[HSE06+D3(BJ)] Se₂Ta (#166), -1.5% axial strain in the [112̄0] direction: calculated band gap = 0.0 eV [experiment: unstrained Se2Ta (phase not stated): band gap 0 eV (a metal, no gap)]
[DFT-PBEsol] Hf4IrAu (P4/mmm), +2% uniaxial strain along [001]: calculated band gap = 0.0 eV